Task: estimate the r2SCAN result for Zn on the Ag site (ZnAg) in monoclinic Ag₂CdSiSe₂Te₂ (space group C2) (12.5% Zn-doped).
Answer: calculated width of the largest electronic gap close to EF 0.628 eV and calculated energy gap between occupied and unoccupied states 0.000 eV

Task: estimate the HSE06 result for a (101)-oriented surface of B11 TiAg (space group P4/nmm) (5.4 Å slab).
Answer: calculated energy band gap 0.00 eV

Q: What does PET-OMat-S (machine-learned potential) give for Pt2Ni3GeSi3 (space group Amm2)?
A: The heat of formation is -0.40 eV/atom.

Task: estimate the PET-MAD-S 1.6 (machine-learned potential) result for a neutral Pd-site vacancy (VPd) in rhombohedral Ba₈Pd₃Cu (space group R3̄m) (pure-element reservoirs, 24-atom supercell).
Answer: ΔEf 1.35 eV